formula, case, functional, remark, result
a-Al₂O₃ (7.2 OH/nm²), "tricarbonyl(cycloheptatriene)molybdenum adsorbed on a full inhibitor layer of ethanol (bound by EtOH + OH* → C2H5O* + H2O; 5.4 per nm²), less one molecule per cell,, in-plane cell area 1.11 nm²", transition-state theory on rev-vdW-DF2//r2SCAN+rVV10, not checked against measurements; one patch of a glass that a learned potential made; the slab has a lower form; with estimated vibrations, molecular desorption activation energy from the local Arrhenius slope at 250 °C 0.79 eV; log10 k_des (k_des in s⁻¹) for desorption of the intact molecule at 150 °C 9.8; log10 k_des (k_des in s⁻¹) for desorption of the intact molecule at 250 °C 11.6; log10 k_des (k_des in s⁻¹) for desorption of the intact molecule at 350 °C 12.8
α-MoTe₂, boron substitutional on tellurium (BTe), r2SCAN+rVV10 with HSE06 band edges, -, (0/-) thermodynamic transition level above the valence band edge 0.44 eV; (0/-) thermodynamic transition level below the conduction band edge 0.75 eV